Computed values

crystal & system & functional & remark & ΔE$_{B}$(Ga 2p3/2) relative to the substrate line [eV] \\
\hline
clean (10$\bar{1}$0)-oriented GaN surface & surface Ga atom (bonded to 3 N, and to I of the adsorbate; 0.2 Å below the adsorbate-free surface's top heavy atom; one of 2 alike) beside intact adsorbed SiH2I2, surface concentration Γ = 1.01 nm⁻² & PBEsol ΔSCF on r²SCAN+rVV10 geometries & its lab check passed, but had no case like this; at best metastable, as a reacted form is lower & 0.49 \\
OH-covered β-Ga$_{2}$O$_{3}$(010) (terminal hydroxyl density 5.8 nm⁻², bridging hydroxyl density 5.8 nm⁻²) & surface Ga atom (bonded to 4 O, and to O of the adsorbate; 1.9 Å below the adsorbate-free surface's top heavy atom) beside the adsorbed product of the step OH* + H2O2 → OOH* + H2O, surface concentration Γ = 0.73 nm⁻² & PBEsol ΔSCF on r²SCAN+rVV10 geometries & its lab check passed, but had no case like this; the product may have lower forms & 0.04 \\